Simulation summary

When an O atom (bonded to 3 In and 1 Ga; 3.26 Å from the defect) at an O vacancy holding two H (charge +2; as one H on metal and a hydroxyl; the missing O was bonded to 2 In and 1 Ga; nearest metals Ga at 1.9 Å, In at 2.3 Å, In at 2.4 Å, In at 3.4 Å and Ga at 3.5 Å) in amorphous In-Ga-O with In:Ga = 1:2 is calculated with LAK on r2SCAN geometries (remark: such values missed their lab check; a learned potential made the glass; includes a lasting rearrangement of the glass), the nuclear quadrupole coupling constant C_Q of ¹⁷O is 2.59 MHz.

We ran HSE06 on r2SCAN geometries on an O atom (bonded to 1 In and 3 Zn; 3.18 Å from the defect) at an O vacancy holding one H (charge +1; as H on metal; the missing O was bonded to 2 In and 1 Zn; nearest metals Zn at 1.9 Å, In at 2.2 Å, In at 2.6 Å, Zn at 2.7 Å and In at 3.3 Å) in amorphous In-Zn-O with In:Zn = 5:1 (remark: such values missed their lab check; a learned potential made the glass; includes a lasting rearrangement of the glass) and found that its nuclear quadrupole coupling constant C_Q of ¹⁷O is 0.51 MHz.

We ran r²SCAN on an O atom (bonded to 3 In and 1 Zn; 2.77 Å from the defect) at an O vacancy (charge +2; the missing O was bonded to 1 In and 2 Zn; nearest metals Zn at 2.0 Å, In at 2.2 Å, Zn at 2.4 Å, Ga at 2.7 Å and Ga at 2.7 Å) in amorphous InGaZnO4 (remark: such values missed their lab check; a learned potential made the glass) and found that its nuclear quadrupole coupling constant C_Q of ¹⁷O is 3.84 MHz and its asymmetry parameter η of the electric field gradient tensor is 0.78.

When an O atom (bonded to 3 Ga; 3.65 Å from the defect) at interstitial H (charge -1; as H on metal; nearest metals Ga at 1.5 Å, Ga at 2.7 Å, Ga at 2.9 Å, In at 3.2 Å and Ga at 3.3 Å) in amorphous In-Ga-O with In:Ga = 1:5 is calculated with HSE06 on r2SCAN geometries (remark: such values missed their lab check; a learned potential made the glass; usually not the lowest form at this charge; includes a lasting rearrangement of the glass), the nuclear quadrupole coupling constant C_Q of ¹⁷O is 5.88 MHz.

When an O atom (bonded to 3 Ga; 3.79 Å from the defect) at an O vacancy with one H 3.5 Å away (charge -1; as H on metal; the missing O was bonded to 2 Ga and 1 Zn; the metals nearest to the vacant site are Ga at 1.3 Å, Ga at 1.8 Å, Zn at 2.1 Å, Ga at 3.2 Å and Ga at 3.5 Å) in amorphous Ga-Zn-O with Ga:Zn = 2:1 is calculated with HSE06 on r2SCAN geometries (remark: such values missed their lab check; a learned potential made the glass; metals trap two of the electrons), the nuclear quadrupole coupling constant C_Q of ¹⁷O is 5.42 MHz.

We ran HSE06 on r2SCAN geometries on an O atom (bonded to 2 In and 2 Zn; 3.64 Å from the defect) (the lower in coupling of 2 such) at an O vacancy with one H 3.2 Å away (charge -1; as H on metal; the missing O was bonded to 1 In, 1 Ga and 1 Zn; the metals nearest to the vacant site are In at 1.7 Å, In at 2.0 Å, In at 2.3 Å, Zn at 2.3 Å and Zn at 3.7 Å) in amorphous indium gallium zinc oxide with an atomic ratio of In:Ga:Zn = 5:1:6 (remark: such values missed their lab check; a learned potential made the glass; the structure isn't a minimum in HSE06; metals trap two of the electrons, and in HSE06 such forms are almost never as stable as charge +1) and found that its nuclear quadrupole coupling constant C_Q of ¹⁷O is -3.54 MHz.

When an O atom (bonded to 4 Zn; 3.62 Å from the defect) at interstitial H (charge -1; as H on metal; nearest metals Ga at 1.7 Å, Zn at 1.7 Å, Ga at 2.6 Å, Zn at 2.9 Å and Zn at 3.3 Å) in amorphous Ga-Zn-O with Ga:Zn = 1:2 is calculated with r²SCAN (remark: such values missed their lab check; a learned potential made the glass; usually not the lowest form at this charge), the nuclear quadrupole coupling constant C_Q of ¹⁷O is -2.46 MHz and the asymmetry parameter η of the electric field gradient tensor is 0.82.

When an O atom (bonded to 3 Ga at 1.86 to 1.87 Å) in non-crystalline Ga$_{2}$O$_{3}$ (defect-free, quenched sample 5) is calculated with LAK on r2SCAN geometries (remark: such values missed their lab check; a learned potential made the glass), the nuclear quadrupole coupling constant C_Q of ¹⁷O is 5.21 MHz.

We ran r2SCAN with semicore states on an O atom (bonded to 3 In and 1 Zn at 2.03 to 2.39 Å) in amorphous indium gallium zinc oxide with an atomic ratio of In:Ga:Zn = 1:1:2 (defect-free, quenched sample 8) (remark: such values missed their lab check; a learned potential made the glass) and found that its nuclear quadrupole coupling constant C_Q of ¹⁷O is 1.99 MHz.

When an O atom (bonded to 1 In, 1 Ga and 2 Zn; 3.50 Å from the defect) at interstitial H (charge -1; as H on metal; nearest metals In at 1.8 Å, In at 1.9 Å, Zn at 2.8 Å, Ga at 2.9 Å and Zn at 3.2 Å) in amorphous indium gallium zinc oxide with an atomic ratio of In:Ga:Zn = 5:1:3 is calculated with HSE06 on r2SCAN geometries (remark: such values missed their lab check; a learned potential made the glass; usually not the lowest form at this charge), the nuclear quadrupole coupling constant C_Q of ¹⁷O is 2.18 MHz.

We ran LAK on r2SCAN geometries on an O atom (bonded to 1 In, 2 Ga and 1 Zn at 1.83 to 2.33 Å) in amorphous indium gallium zinc oxide with an atomic ratio of In:Ga:Zn = 1:3:2 (defect-free, quenched sample 8) (remark: such values missed their lab check; a learned potential made the glass) and found that its nuclear quadrupole coupling constant C_Q of ¹⁷O is 1.88 MHz.

We ran HSE06 on r2SCAN geometries on an O atom (of a hydroxyl; neighbours Zn at 2.02 Å (which has 4 O), Zn at 2.08 Å (4 O), In at 2.46 Å (5 O); H at 0.989 Å; 0.99 Å from the defect) at interstitial H (charge +1; as a hydroxyl; nearest metals Zn at 2.2 Å, Zn at 2.4 Å, Ga at 2.4 Å, In at 2.7 Å and Zn at 2.8 Å) in amorphous In-Ga-Zn oxide (In:Ga:Zn = 1:3:6) (remark: such values missed their lab check; a learned potential made the glass) and found that its nuclear quadrupole coupling constant C_Q of ¹⁷O is -3.89 MHz and its asymmetry parameter η of the electric field gradient tensor is 0.56.